formula & space group & theory & volume [Å³/atom] \\
\hline
PbSnAs$_{2}$ & #160 & PBE+D3(BJ) & 33.6 \\